Computed values

PBE+D3(BJ) gives trigonal BaCl2 (barium chloride) in P-3m1 a static permittivity of 6.4. When BaCl2 (Pnma) is measured, the static permittivity is 11.44 (291 K, at 63 MHz, powder value converted to compact solid, high-frequency powder measurement). PBE+D3(BJ) gives CdCl2-type magnesium dichloride (+1% biaxial strain in the (0001) plane) a static permittivity of 5.5. PBE+D3(BJ) gives matlockite-type bismuth oxide bromide a static permittivity of 40.0. PBE predicts that scheelite-type NaO4I in I4_1/a (+1.5% biaxial strain in the (001) plane) has a static permittivity of 9.9. In experiments on unstrained NaO4I (scheelite structure, I41/a), the static permittivity is 6.3 (polycrystal, 298 K). r²SCAN+D3(BJ)-ATM predicts that rhombohedral CdCl2 (cadmium(II) chloride) in R-3m (+2% biaxial strain in the (0001) plane, other dimensions held) has a static permittivity of 6.5. LDA predicts that YSi2TaO8 in I-4m2 has a static permittivity of 11.9. PBEsol gives trigonal Be2 Ca1 N2 in P-3m1 a static permittivity of 14.5. PBE gives rhombohedral GaN (gallium(III) nitride) in R-3m (remark: doubtful) a static permittivity of 11.9. Experiment gives GaN (2H, P63mc) a static permittivity of 8.9. PBE gives tetragonal ZrSiO4 (zirconium orthosilicate) in I4_1/amd a static permittivity of 13.5. Experiment gives it a static permittivity of 12 (zircon, 293 K). PBEsol gives Ti2Si3C5 in P3m1 (remark: doubtful) a static permittivity of 18.1. r²SCAN gives AgCl in P63/mmc a static permittivity of 8.7. When AgCl (Fm-3m) is measured, the static permittivity is 11.2 (298 K). PBE+D3(BJ) gives 2H-WSe2 in P63/mmc (at 0.5 GPa) a static permittivity of 13.4. Experimentally, WSe2 (P63/mmc) at ambient pressure has a static permittivity of 16 (in the basal plane).